Calculated properties

CaSiTe₃ (R3m), 2D slab, layer number N = 1; r²SCAN+rVV10 (remark: doubtful); work function 4.89 eV
In₄K(1 0 0) surface (I4/mmm), film 4.9 angstroms in thickness; LDA; work function 3.66 eV
L12 AgAu₃(1 1 1) surface (Pm-3m), film 4.7 angstroms in thickness; AM05 (remark: doubtful); work function 5.35 eV
MgNSe3 (R-3), sheet, 2 layers; PBE+D3(BJ); work function 5.30 eV